Calculated properties

We ran a mean-field microkinetic model on rev-vdW-DF2 (worse than guessing on published processes) on thermal atomic layer deposition of W on W(110) using WH2Cp2 followed by HCHO (doses: 10 Pa for 2 s then 100 Pa for 10 s, with 5 s purges) (remark: this model missed its lab check; the precursor already loosens a ligand as it lands; the model has no sink for the precursor's carbon, so any that stays limits growth; saturation is unsure, as dense layers rebuild the surface; no growth of W, with solid C favoured; that may be false, as this functional puts deposition too far uphill) and found that its net growth per cycle (GPC) of W at 100 °C is 0.00 atoms/nm², its net growth per cycle (GPC) of W at 200 °C is 0.00 atoms/nm², its net growth per cycle (GPC) of W at 300 °C is 0.00 atoms/nm² and its net growth per cycle (GPC) of W at 400 °C is 0.00 atoms/nm².